First-principles data

Task: estimate the AM05 result for Cs2RuCl6 (space group Fm-3m).
Answer: net magnetic moment μ 0.22 μB/atom